1. TiSi2 (Cmcm), He migration by the interstitial mechanism: r2SCAN (remark: not checked against measurements; the barrier within one plane is at rougher settings; reaching this path from the most stable site may cost more) classical (010) in-plane migration barrier (no ZPE) 1.04 eV, zero-point-corrected activation energy for migration in the (010) plane 1.01 eV